Calculated properties

- isolated Pt atom on suspended single-layer h-BN containing a V_B, strained 2% biaxially in tension: rev-vdW-DF2 on r2SCAN+rVV10 geometries (remark: not checked against measurements; leaving the opening costs more) through-plane migration barrier across the sheet from the landing site 1.09 eV
- cyclo[C(CH2CH3)(O)CCCHCH](ads) + O(ads) → cyclo[C(CH2CH3)(O)CCCCH](ads) + OH(ads) on Ru(10-15): harmonic transition-state theory on rev-vdW-DF2 (remark: this method missed its lab check on barriers) common logarithm of the rate constant of the forward reaction in s⁻¹ per site, at 200 °C and unit coverages -4.1, common logarithm of the rate constant of the forward reaction in s⁻¹ per site, at 300 °C and unit coverages -1.0, common logarithm of the rate constant of the forward reaction in s⁻¹ per site, at 400 °C and unit coverages 1.1, log10 of the reverse reaction rate per site in s⁻¹ at unit coverages and 300 °C 2.0